Computed values

* orthorhombic MoCoP [Pnma, No. 62]: GGA-PBE volume 12.1 Å3/atom